Computed values

[PBE0-D3(BJ)] gas-phase reaction Ag(Me-amd) → Ag + Me-amd, Me-amd: N,N'-dimethylacetamidinato: closest Ag···N distance to the leaving ligand in the undissociated reactant = 2.251 angstrom, longest Ag-N(leaving ligand) distance in the reactant geometry = 2.256 angstrom, Σ(Wiberg-Mayer bond orders) to the leaving ligand = 0.65, Q_Bader(L), L = leaving ligand, reactant geometry = -0.55 e, De (frozen fragment geometries) = 199 kJ/mol